Simulation summary

## AlGa3F12 in Im-3m
PBEsol results
remark: doubtful: the cell and its end members may not have kept one structure
AlF3–GaF3 mixing energy (Pm-3m endmembers as reference): 8.187 meV/atom